First-principles data

| compound | symmetry | theory | remark | result |
|---|---|---|---|---|
| HgZn4STe4 | Imm2 | DFT (PBEsol) | - | average electron effective mass 0.07 m_0 |
| tetragonal Ge₂LaNi₄ | I4/mcm, tetragonal | DFT (PBEsol) | without LO-TO splitting | ω_max(Γ) 298 1/cm |